According to vdW-DF-C09, a neutral interstitial N atom (Nᵢ) in Al₁₂RhRu (Amm2, orthorhombic) (vs. pure elements, 28 atoms/cell) (remark: doubtful: it includes the strain energy of another functional's geometry) has a formation energy of -2.0 eV.